Calculations on NaNi(SO4)F (C2/c) with r²SCAN+U yield a shear modulus of 35 GPa and a Young's modulus of 92 GPa.
Calculations on ScPt2In2 (Pmmn) with r2SCAN yield a shear modulus of 37 GPa and a Young's modulus of 101 GPa.
With r2SCAN, we obtain for NbNiO$_{4}$ (C2/m) a shear modulus of 49 GPa and a Young's modulus of 135 GPa.
Calculations on Hf2TaC2 (C2/c) with r2SCAN yield a shear modulus of 139 GPa and a Young's modulus of 340 GPa.
With r²SCAN+rVV10, we obtain for ZnBiCsTe$_{3}$ (Cmcm) a shear modulus of 14 GPa and a Young's modulus of 35 GPa.
With r2SCAN, we obtain for ErSi (Pnma) a shear modulus of 74 GPa and a Young's modulus of 178 GPa.
With r2SCAN, we obtain for kesterite-type ZnCu$_{2}$SiTe$_{4}$ a shear modulus of 28 GPa and a Young's modulus of 73 GPa.
Calculations on TiHfRbN$_{3}$ (Cmcm) with r2SCAN yield a shear modulus of 74 GPa and a Young's modulus of 192 GPa.
With r²SCAN+rVV10, we obtain for CrCd16Sn15As24P8 (P1) a shear modulus of 26 GPa and a Young's modulus of 69 GPa.
Calculations on DyEr6S8 (Fm-3m) with r2SCAN yield a shear modulus of 58 GPa and a Young's modulus of 144 GPa.
Calculations on Al$_{3}$CoY$_{3}$ (Imm2) with r2SCAN yield a shear modulus of 40 GPa and a Young's modulus of 101 GPa.
Calculations on SrYPd2 (Amm2) with r2SCAN yield a shear modulus of 23 GPa and a Young's modulus of 61 GPa.
Calculations on ordered DySe$_{0.5}$S$_{0.5}$ (R$\bar{3}$m) with r2SCAN yield a shear modulus of 44 GPa and a Young's modulus of 114 GPa.
Calculations on Al$_{2}$Zn$_{2}$S$_{5}$ (P2$_{1}$) with r2SCAN yield a shear modulus of 30 GPa and a Young's modulus of 74 GPa.
With r²SCAN+rVV10, we obtain for Cs2HoF5 (Pnma) a shear modulus of 17 GPa and a Young's modulus of 46 GPa.
Calculations on AuCd-type IrMo with r2SCAN yield a shear modulus of 182 GPa and a Young's modulus of 462 GPa.
Calculations on ZnHf$_{3}$O (Cmcm) with r²SCAN+rVV10 yield a shear modulus of 92 GPa and a Young's modulus of 232 GPa.
Calculations on SiSe$_{2}$ (I$\bar{4}$2d) with r²SCAN+rVV10 yield a shear modulus of 18 GPa and a Young's modulus of 45 GPa.
With r²SCAN+rVV10, we obtain for ZrSrGe$_{2}$O$_{7}$ (P2$_{1}$/c) a shear modulus of 46 GPa and a Young's modulus of 118 GPa.
Calculations on Ti8NiCu3 (P4/mmm) with r2SCAN yield a shear modulus of 58 GPa and a Young's modulus of 153 GPa.
With r²SCAN+rVV10, we obtain for MgSb$_{2}$O$_{6}$ (P$\bar{3}$1m) a shear modulus of 73 GPa and a Young's modulus of 187 GPa.
Calculations on Y$_{3}$Ca$_{2}$Te$_{6}$ (C2/m) with r²SCAN+rVV10 yield a shear modulus of 27 GPa and a Young's modulus of 67 GPa.
Calculations on perovskite TiYO$_{3}$ with r2SCAN yield a shear modulus of 84 GPa and a Young's modulus of 219 GPa.
With r2SCAN, we obtain for Ti$_{6}$N (P$\bar{3}$1m) a shear modulus of 78 GPa and a Young's modulus of 196 GPa.